Q: What does PBEsol give for CoIr2In3 (space group P-3m1, trigonal) (remark: without LO-TO splitting)?
A: The highest phonon wavenumber at q = 0 (without LO–TO splitting) is 188 cm^-1.

Q: What does PET-OMat-S (machine-learned potential) give for RuSn8 (space group P-62m, hexagonal) (remark: without LO-TO splitting)?
A: The highest phonon wavenumber at q = 0 (without LO–TO splitting) is 165 cm^-1.

Q: What does HSE06 give for Sr4CaHg (space group P4/mmm, tetragonal) (remark: without LO-TO splitting)?
A: The highest phonon wavenumber at q = 0 (without LO–TO splitting) is 124 cm^-1.

Task: estimate the PET-OMAD-S (machine-learned potential) result for In2Ga4AlP7 (space group R3m, rhombohedral) (remark: without LO-TO splitting).
Answer: highest phonon wavenumber at q = 0 (without LO–TO splitting) 437 cm^-1

Task: estimate the PET-OMAD-S (machine-learned potential) result for Ag3InSnBi (space group R3) (remark: without LO-TO splitting).
Answer: highest phonon wavenumber at q = 0 (without LO–TO splitting) 206 cm^-1

Task: estimate the PET-MAD-S 1.6 (machine-learned potential) result for Rb2CdGeSe4 (space group I-4, tetragonal) (remark: without LO-TO splitting).
Answer: highest phonon wavenumber at q = 0 (without LO–TO splitting) 265 cm^-1

Q: What does PBEsol give for Pb2NiF6 (space group P-3m1, trigonal) (remark: without LO-TO splitting)?
A: The highest phonon wavenumber at q = 0 (without LO–TO splitting) is 453 cm^-1.

Task: estimate the PBEsol result for Cd3In (space group Pm-3m, cubic) ((001) in-plane biaxial strain of +2.4%) (remark: without LO-TO splitting).
Answer: highest phonon wavenumber at q = 0 (without LO–TO splitting) 117 cm^-1

Task: estimate the MACE-MPA-0 (machine-learned potential) result for Pd6Mg2B (space group Fm-3m, cubic) (remark: without LO-TO splitting).
Answer: highest phonon wavenumber at q = 0 (without LO–TO splitting) 511 cm^-1

Q: What does PET-OMat-S (machine-learned potential) give for Sn3STe2 (space group Cm, monoclinic) (remark: without LO-TO splitting)?
A: The highest phonon wavenumber at q = 0 (without LO–TO splitting) is 182 cm^-1.

Task: estimate the PET-OMat-S (machine-learned potential) result for tetragonal YOF (space group P4/nmm, tetragonal) (keeping the PuOF lattice) (remark: without LO-TO splitting).
Answer: highest phonon wavenumber at q = 0 (without LO–TO splitting) 479 cm^-1

Task: estimate the PET-OMat-S (machine-learned potential) result for SrB6 (space group Pm-3m) (-0.75% uniaxial strain along [110]) (remark: without LO-TO splitting).
Answer: highest phonon wavenumber at q = 0 (without LO–TO splitting) 1194 cm^-1

Task: estimate the MACE-MPA-0 (machine-learned potential) result for Mn2CoMg (space group F-43m, cubic) (remark: not the ground state; without LO-TO splitting).
Answer: highest phonon wavenumber at q = 0 (without LO–TO splitting) 312 cm^-1

Task: estimate the PET-OMat-S (machine-learned potential) result for CaZnSn4 (space group Immm) (remark: without LO-TO splitting).
Answer: highest phonon wavenumber at q = 0 (without LO–TO splitting) 151 cm^-1

Task: estimate the BLYP+U result for KBiF6 (space group R-3, rhombohedral) (remark: without LO-TO splitting).
Answer: highest phonon wavenumber at q = 0 (without LO–TO splitting) 495 cm^-1

Task: estimate the SevenNet-l3i5 (machine-learned potential) result for MgAl2HfO6 (space group R3, rhombohedral) (remark: without LO-TO splitting).
Answer: highest phonon wavenumber at q = 0 (without LO–TO splitting) 680 cm^-1